- dissociation of CH₃CCHCCH₃* into CH₃CCHCCH₂* and H* on the Al-terminated θ-CuAl₂(001) surface precovered with 10.9 O atoms/nm², 1.46 nm² cell: rev-vdW-DF2 (remark: this method missed its lab check on clean surfaces' barriers; the surface itself rearranges; the layer rearranges into a higher form than its reference, and a lower one may exist; the layer has a lower arrangement that the search missed; the barrier may be too high, as the path starts above the reactants' lowest state; may include a further rebuilding of the surface) reverse activation barrier from the separately adsorbed products 2.53 eV
- O₂* → 2 O* on the Si-terminated (112) surface of tetragonal MoSi₂ with 12.1 preadsorbed O atoms per nm², 1.24 nm² cell: rev-vdW-DF2 (remark: this method missed its lab check on clean surfaces' barriers; the surface itself rearranges; the layer rearranges into a higher form than its reference, and a lower one may exist; the layer has a lower arrangement that the search missed; may include a further rebuilding of the surface; the path may rise further; only an estimate, as no saddle converged) reverse activation barrier from the separately adsorbed products 4.06 eV